First-principles data

AlInP₂ (P4̄m2, #115), substitutional Au impurity at the In site (Au_{In}) by HSE06 hybrid DFT → d_min(Au–P), q = -2 2.45 Å, off-center displacement of Au (charge state -2) 0.02 Å